DFT results

| crystal | symmetry | system | measured | theory | remark | result |
|---|---|---|---|---|---|---|
| TiLi2Rb2S4 | C222 | - | - | the Bethe-Salpeter equation (on r2SCAN's bands) | - | Bethe-Salpeter binding energy Eb of the first singlet exciton 1.350 eV; E(first bright exciton) − E(S1) 298 meV; total oscillator strength of the lowest bright exciton 0.30 per nm³; oscillator strength f of the lowest-energy bright exciton, maximized over light polarization 0.9 per nm³; singlet–triplet exchange splitting of the lowest exciton 144.8 meV |
| SrBaSi4 | I-4m2 | - | - | r2SCAN, from the optical spectrum | - | intraband plasma frequency 3.24 eV |
| IrLiSb | F-43m | - | - | DFT-PBEsol | - | modulus of elasticity in shear 21 GPa; E 60 GPa |
| GeSe | Cmc21 | - | GeSe (Pnma): refractive index 4.25 (at 589 nm) | an independent-particle absorption spectrum (r2SCAN+rVV10, shifted to HSE06's gap) | - | 589 nm birefringence 1.287; RI at 589 nm 6.17; calculated absorption onset relative to the band gap 0.02 eV |
| Mo2PoO8 | P-3m1 | - | - | r2SCAN+D4 | - | ρ 5.21 g/cm^3; signed distance to the hull of all other phases (positive above) 38 meV per atom |
| HBO2 | P2_1 | - | - | DFT-PBEsol | - | calculated smallest valence-to-conduction band separation at the same k-point 7.31 eV |
| ZrO2 | P-42_1m | - | ZrO2 (monoclinic, P21/c): highest zone-centre phonon 757 cm⁻¹ (highest Raman-active mode, Raman spectroscopy) | DFT-r2SCAN | without LO-TO splitting | ω_max(Γ) 708 1/cm |
| CsCl-type TlBr | Pm-3m | - | - | DFT-r2SCAN | - | net magnetization 0.0 μB per atom |
| BiAsO4 | I41/a | - | - | vdW-DF-cx | - | net magnetization 0.0 μB per atom |
| Sb2O3 | Pccn | - | - | an optimally tuned hybrid (PBE-based) | - | tuned fraction of short-range exact exchange 23.2 %; mean-square spread of the Wannier orbital chosen for optimal tuning 0.97 Å² |
| Na3PO4 | C2 | - | - | r2SCAN+rVV10 | - | calculated Eg 4.5 eV |
| Bi3LaO4S2 | Amm2 | - | - | DFT-HSE06 | - | calculated smallest valence-to-conduction band separation at the same k-point 2.85 eV |
| Ga2BeTe4 | I-4 | - | - | DFT-HSE06 | - | calculated smallest valence-to-conduction band separation at the same k-point 1.89 eV |
| YbCa3N | R3m | - | - | DFT-r2SCAN | - | ρ 3.45 g/cm^3; atomisation energy per atom 3.10 eV atom⁻¹; electronic density of states at the Fermi level N(EF) 0.608 per eV per atom |
| RaBaBi | P4/nmm | - | - | r2SCAN+rVV10 | - | ρ 6.83 g/cm^3; signed distance to the hull of all other phases (positive above) 36 meV per atom; atomisation energy per atom 3.09 eV atom⁻¹ |
| LiGe | Cmcm | - | LiGe (I41/a): density 3.75 g/cm³ | DFT-r2SCAN | - | ρ 3.88 g/cm^3; atomisation energy per atom 2.97 eV atom⁻¹; electronic density of states at the Fermi level N(EF) 0.205 per eV per atom |
| NiCaAs | P6_3/mmc | wavelength: 633, thickness: 10 | - | DFT-PBEsol | - | a* (+ red, − green) -10; yellowness (b*) 11; metric chroma (C*) 15; solar absorptance of a flat surface 47 %; light transmittance τv of a layer of thickness 10 nm under daylight illumination 49 %; width of the photon-energy interval showing hyperbolic behaviour 0.23 eV |
| CdNaF3 | R3c | - | - | r2SCAN+rVV10 | - | cell volume per atom 14 Å^3/atom |
| AlAuSr | Imm2 | - | - | DFT-r2SCAN | - | E_form -0.6 eV atom⁻¹ |
| Rh2As | Fm-3m | - | - | DFT-r2SCAN | - | solar absorptance of a flat surface 43 %; Q_LSP (−ε′/ε″) at 633 nm 0.00; reflectance (633 nm) 49 %; light transmittance τv of a layer of thickness 10 nm under daylight illumination 26 % |
| LiCuO2 | P21/c | - | - | r2SCAN+rVV10 | - | ρ 4.88 g/cm^3; signed distance to the hull of all other phases (positive above) -69 meV per atom; atomisation energy per atom 4.18 eV atom⁻¹ |
| Ni3MgCa2N3 | P-62m | - | - | DFT-r2SCAN | - | ρ 3.67 g/cm^3; signed distance to the hull of all other phases (positive above) 148 meV per atom; atomisation energy per atom 4.33 eV atom⁻¹; electronic density of states at the Fermi level N(EF) 0.42 per eV per atom |
| Ag3Cs5Cl4 | P-3m1 | - | - | vdW-DF3-opt2 | - | ρ 4.14 g/cm^3; signed distance to the hull of all other phases (positive above) 34 meV per atom; electronic density of states at the Fermi level N(EF) 0.13 per eV per atom |
| NiMnGdB6 | Imm2 | - | - | PBEsol, Reuss's bound at 300 K | - | PBEsol Reuss bulk modulus KR at room temperature 222.2 GPa |